Compound  Space group  Case  Method  Remark  Result
CaMg2PdPt  Cmcm  -  PET-OMat-S (machine-learned potential)  -  formation enthalpy -0.69 eV per atom
ordered MgBe2S1.5Se1.5  P3m1  -  r²SCAN  -  electron effective mass 0.65 m₀
CdCu2SnTe4  I-42m  under uniaxial strain of +1.6% in the [001] direction  BEEF-vdW  -  volume per atom 32.2 Å³ per atom
GeSiSn  P3m1  -  PET-OMat-S (machine-learned potential)  -  formation enthalpy 0.11 eV per atom
Pt3Zr5  P-4m2  -  GGA-PBEsol  -  softest optical mode frequency at q = 0 (negative if unstable) 76.01 cm-1
ordered PbS1.5Se0.25Te0.25  R3m  constrained to the Sn4S6SeTe lattice  LAK  -  calculated Eg 0.00 eV
tetragonal Ni3Ta  -  -  r²SCAN  -  electronic density of states near the Fermi level (within about 0.2 eV) 0.364 states/eV per atom; Fermi velocity averaged over the Fermi surface 4.528 10⁵ m/s
AuMo  P21/m  -  r2SCAN+SOC  doubtful  electronic density of states near the Fermi level (within about 0.2 eV) 0.523 states/eV per atom
Mg3Zn2O5  R-3m  +0.8% biaxial strain in the (0001) plane  r²SCAN  -  average κL at 300 K 9.740 W/mK; κ_lat ⊥ c at 300 K 11.32 W/mK; c-axis component of the lattice thermal conductivity tensor at 300 K 6.579 W/mK; mean phonon thermal conductivity κph at 300 K, excluding phonon-isotope scattering 9.994 W/mK
LiTaN2  R-3m  -  rSCAN  -  harmonic average of the effective mass of holes over crystal directions 0.793 m₀
L12 NbZn3  -  -  GGA-PBEsol  -  formation enthalpy -0.18 eV per atom
Al4As4Ga3P3  R3m  constrained to the In3Al4P3As4 lattice  mBEEF  -  calculated Eg 1.11 eV